First-principles data

formation of the In(NCO)⁺/NCO⁻ ion pair in electron collisions with free In(NCO)2 molecules
functional: CCSD(T)//ωB97X-D3(BJ)
remark: not checked against measurements
thermochemical reaction threshold ΔE(0 K): 7.45 eV

diamond cubic Si in Fd-3m, vacancy of Si next to interstitial Cl, net spin 0 μB at charge +1 and 1 μB at charge 0
functional: DD-r²SCAN
remark: may be a broken-symmetry spin state; such values missed their lab check
E_em for electron capture at q = +1 (vertical, if radiative): 0.35 eV
vertical absorption energy for exciting an electron from the defect at charge 0 to the conduction band: 0.67 eV
E_em for hole capture at q = 0 (vertical, if radiative): 0.48 eV
Franck-Condon photoionization energy for hole release from charge +1: 0.80 eV

m-ZrO2, nickel-on-zirconium substitution, minimum-energy configuration at every charge state
functional: DD-r²SCAN
remark: not checked against measurements
trap level E_t − E_v (−/2−): 1.61 eV
pressure coefficient of the (-1/-2) transition level relative to the valence band maximum: 24 meV/GPa
pressure coefficient of the (-1/-2) transition level relative to the conduction band, as depth below the CBM: -22 meV/GPa

amorphous In-Ga-Zn-O (In:Ga:Zn = 4:1:1), O atom (bonded to 3 In and 1 Zn; 2.80 Å from the defect) at an O vacancy holding one H (charge +1; as H on metal; the missing O was bonded to 2 In, 1 Ga and 1 Zn; nearest metals In at 2.1 Å, Ga at 2.1 Å, In at 2.2 Å, Zn at 2.4 Å and Zn at 3.4 Å)
functional: LAK on r²SCAN geometries
remark: such values missed their lab check; a learned potential made the glass
C_Q (e²qQ/h) of ¹⁷O: -3.50 MHz

amorphous HfO2 film surface carrying 6.7 fluorine atoms per nm², reaction Hf(HCOO)2* + F* + HCOOH(g) → Hf(HCOO)3* + HF(g) at a top Hf atom (originally bonded to 5 F and 1 O), surface area of 1.19 nm² per cell
functional: RPBE//r²SCAN+rVV10
remark: not checked against measurements; a state may be metastable; one patch of a glass that a learned potential made; the surface is metastable, as it has a lower form
reaction energy of the ligand uptake step: 0.54 eV

free-standing monolayer 1H-MoS2 with one Nb_Mo substitutional defect and one adsorbed Na atom, at the saddle point for penetration through the sheet
functional: r²SCAN+rVV10
closest Na–S distance: 2.46 angstrom
structural deformation energy of the sheet: 3.20 eV

threefold-coordinated N with a dangling bond (bonded to three Ga) near the Al2SiO5/GaN(0001) interface, 1.2 Å from the Al2SiO5/N-face GaN(000-1) interface (interface 2), on the GaN side
functional: HSE06
remark: one site in one model
net spin magnetic moment in charge state +1: 2 μB
d_min of the N atom (bond to Ga, q = +1): 1.923 angstrom
net atomic charge on the N atom from IAO population analysis, charge state +1: -0.56 e
Hirshfeld spin on the main spin-bearing atom, N, q = +1: 0.77 μB

PHBr + Br channel of gas-phase PHBr2 dissociation
functional: B2GP-PLYP-D3(BJ)//ωB97X-D3(BJ)
remark: not checked against measurements
bond strength (BDE, 0 K): 2.61 eV

gas-phase dissociative electron attachment e⁻ + 4-ClC6H4NH2 → C6H4Cl (SMILES Clc1cc[c]cc1) + NH2⁻, parent molecule: 4-chloroaniline
functional: PBE0-D3(BJ)//ωB97X-D3(BJ)
remark: not checked against measurements
thermochemical reaction threshold ΔE(0 K): 3.89 eV

MgF2(110), reaction Mg* + F* + HNMe2(g) → Mg(NMe2)* + HF(g) at a top Mg atom (originally bonded to 5 F), 1.58 nm² cell
functional: HSE06-D3(BJ)//r²SCAN+rVV10
remark: not checked against measurements
reaction energy of the ligand uptake step: 2.39 eV

gas-phase reaction Co(Me-amd)2 → Co(Me-amd) + Me-amd, Me-amd: N,N'-dimethylacetamidinate
functional: r²SCAN+rVV10//PBE0-D3(BJ)
remark: not checked against measurements; a ground state's spin is unsure
heat of reaction, ΔH, at 298 K: 385.7 kJ/mol

the reaction Ru(CH2CHCH2)2(cod)(g) + 6 HCHO(g) → Ru(s) + 7 C2H2(g) + 6 CO(g) + 10 H2(g), cod: 1,5-cyclooctadiene
functional: rev-vdW-DF2
remark: this method missed its lab check, putting depositions too far uphill
electronic contribution to the reaction energy: 19.42 eV
reaction free energy at 200 °C with each gas at 1 bar: 5.69 eV
reaction free energy at 300 °C with each gas at 1 bar: 3.35 eV
reaction free energy at 400 °C with each gas at 1 bar: 0.98 eV

ion-pair production in the gas phase (e + ScCl2 → ScCl⁺ + Cl⁻ + e)
functional: CCSD(T)//ωB97X-D3(BJ)
remark: not checked against measurements
thermochemical reaction threshold ΔE(0 K): 7.97 eV

gas-phase dissociative ionization e⁻ + Nb(O)Me3 → NbMe3⁺ + O + 2 e⁻
functional: r²SCAN-D4//ωB97X-D3(BJ)
remark: not checked against measurements
thermochemical reaction threshold ΔE(0 K): 14.44 eV

Si3H8(ads) → SiH3SiH2(ads) + SiH3(ads) on CoSi2(111) with Si termination
functional: harmonic transition-state theory on rev-vdW-DF2
remark: this method missed its lab check on barriers; an adsorbed state has a lower form, perhaps behind a barrier
log10 of the forward rate constant in s⁻¹ at 200 °C: 4.1
log10 of the forward rate constant in s⁻¹ at 300 °C: 5.4
log10 of the forward rate constant in s⁻¹ at 400 °C: 6.4

amorphous Ga-Zn oxide (Ga:Zn = 1:5), Zn atom (bonded to 4 O; 3.68 Å from the defect) at interstitial H (charge -1; as H on metal; nearest metals Zn at 1.6 Å, Zn at 1.8 Å, Zn at 1.9 Å, Zn at 3.3 Å and Zn at 3.4 Å)
functional: r2SCAN
remark: not checked against measurements; a learned potential made the glass; usually not the lowest form at this charge; without the cell's charged background, about 0.2 eV higher per unit of positive charge; with the core hole its sign may differ
Zn 1s BE shift (initial state only) vs. mean Zn BE of the defect-free film: 0.27 eV
initial-state chemical shift of the Zn 1s XPS binding energy from the same atom's defect-free value: 0.04 eV

zincblende Ga0.75Sc0.25N with 8.33% Lu cation substitution, fully relaxed Ga32Sc12Lu4N48 supercell, one special quasi-random structure
functional: r²SCAN+rVV10
effective coordination number of Ga: 4.0
mean bond length around Ga: 1.966 angstrom
effective coordination number of Sc: 4.0
mean bond length around Sc: 2.074 angstrom
effective coordination number of Lu: 4.0
mean bond length around Lu: 2.151 angstrom

GaN in P63mc, ordered alloy formed by replacing 1 out of every 2 Ga atoms with Al, wurtzite-type, uncharged GaAlN2 cell with P3m1 symmetry, Al ordered into full (0001) monolayers, shear plane (10-10), shear direction [-12-10], stress-free in all other components
functional: HSE06 on r²SCAN geometries
remark: not checked against measurements; earlier instabilities weren't tested
ideal shear strength τ_max (estimated at the strain where the r2SCAN stress peaks): 20.4 GPa

amorphous Al2O3 with 7.2 OH per nm², reaction MoCl5 → MoCl4* + Cl* at a full inhibitor layer of trichloro(propyl)silane (bound by Si(nPr)Cl3 + H* → SiC3H7Cl2* + HCl; 2.7 per nm²), 1.11 nm² cell
functional: rev-vdW-DF2//r²SCAN+rVV10
remark: not checked against measurements; from a constrained structure, not a true saddle; one patch of a glass that a learned potential made; the slab has a lower form
energy of the transition state with respect to the separated reactants: 0.81 eV
activation barrier from the adsorbed state: 1.52 eV
E_TS(inhibited) − E_TS(uninhibited), each at its best site: 2.22 eV

the gas-phase reaction V(NtBu)Br3 → V(NtBu)Br2 + Br
functional: r²SCAN-D4//PBE0-D3(BJ)
bond-breaking enthalpy at 298 K: 308.6 kJ/mol

the gas-phase reaction Sn(tBu)(NMe2)3 + H2O → Sn(tBu)(NMe2)2(OH) + HNMe2
functional: r²SCAN-D4//PBE0-D3(BJ)
remark: not checked against measurements; the reactants first form a complex; the barrier from the reactants' complex may be much higher
H_TS − ΣH(separated reactants) at 298 K, one step: -21.8 kJ/mol

ZrO2 in the polar orthorhombic Pca2_1 structure doped with Sn at 3.12% of cation sites and containing uncompensated O vacancies at 1.56% of O sites, zero external stress, one special quasi-random Zr31SnO63 cell, domain-wall-free switching with interchange of the spacer and polar layers
functional: PBEsol
remark: the same calculation in r2SCAN+rVV10 missed its lab check; real films switch at far lower fields
E_c (intrinsic, max. path slope, forward): 9.6 MV/cm
E_c,int from the path's maximum slope, backward direction: 7.6 MV/cm

α-quartz SiO2, hydrogen in an interstitial position neighboring hydrogen in an interstitial position, charge 0, atom: Si with 4 O at 1.61 to 1.62 Å, 2.5 Å from the defect
functional: PBEsol ΔSCF on r²SCAN geometries
remark: such values missed their lab check; the frozen core may make Si's shifts 10 to 20% too large
Si 2p core-level shift relative to the perfect crystal: 0.05 eV

near-interface Ge DB (three Ge back bonds) with extra F in HfO2/Ge(001), 0.4 Å below the upper HfO2/Ge(001) interface (interface 1), in the Ge
functional: r2SCAN
remark: one site in one model; the site was built around H, so may be tight; a lower structure may be missing; not checked against measurements
E_b(F) at constant q = 0 (vs. free F atom, E_b > 0 means bound): 5.10 eV
F binding energy with respect to the isolated atom, Fermi energy at the valence-band edge of Ge (positive if binding is favourable): 5.02 eV
binding energy relative to an isolated F atom with the Fermi level at Ge midgap (positive = bound): 4.89 eV
fluorine binding energy referenced to the free atom for a Fermi level at the germanium conduction band edge (positive when bound): 4.76 eV